- rhombohedral Ca₄Au₂Ge [R3̄m]: DFT-r2SCAN lattice constant a 5.067 Å, lattice constant c 25.15 Å